Simulation summary

Sr₄TiCoO₈ (Cmmm), As_O center (next to 1 Co), substituted fraction x = 1/16
functional: B3LYP
calculated maximum bandgap in the neighbourhood of the Fermi energy: 1.736 eV
calculated gap between the highest occupied and lowest unoccupied levels: 1.736 eV
total spin magnetic moment of the cell: 1 μB
largest single-site spin moment (m_max): 1.794 μB

Cd4Hg2Se5Te (P3m1), Al substituting for Hg (site 2 of 2), 1 in 6
functional: PET-OMat-S (machine-learned potential)
substitution energy: -1.16 eV

ZrNiSi (I4/mmm)
functional: r2SCAN
calculated energy gap: 0.00 eV

Y₂Ge₅ (100) (Pmmn), 7.8 Å thick layer
functional: PBEsol
E_vac − EF: 3.63 eV

YSc₂In₃N₆ (Pmm2), P_N center (site 3 of 6), substituted fraction x = 1/12
functional: r2SCAN
length of lattice vector a: 3.344 Å
b: 4.780 Å
c: 9.946 Å
mean distance between the dopant and its 6 nearest neighbours: 2.519 Å
change in average atomic volume: 5.347 %

ScPd₄Au₃ (100) (I4/mmm), 8.2 Å thick layer
functional: PBEsol
specific surface energy: 1.61 J/m2

Sc₅BiSe₄ (Immm)
functional: PBEsol
average DOS within approximately ±0.4 eV of the Fermi level: 0.569 states/eV per atom

Pt5In2Ga (Pbam)
functional: PET-OMat-S (machine-learned potential)
transverse wave speed cT in a polycrystalline solid: 1.704 km s⁻¹
θD from the mean sound velocity: 224.1 K